| crystal | symmetry | case | theory | ΔHf [eV per atom] |
|---|---|---|---|---|
| LiYbSn | P63/mmc | - | r2SCAN | -0.62 |
| Re3Os4Pd | P-6m2 | no spin | r2SCAN | 0.00 |
| tantalum molybdenum oxide (TaMo2O6) | Pc | - | r2SCAN+U | -2.49 |
| lanthanum manganese ruthenium oxide (La2MnRuO6) | R-3 | - | r2SCAN+U | -2.75 |
| LaRh3SnS2 | R-3m | - | PBE | -0.85 |
| lanthanum platinum silicide (La2PtSi2) | Cm | - | r2SCAN | -1.05 |
| LiZnBO3 | P-1 | - | r2SCAN | -2.26 |
| strontium nickel oxide (SrNiO2) | Fd-3m | - | r2SCAN+U | -1.96 |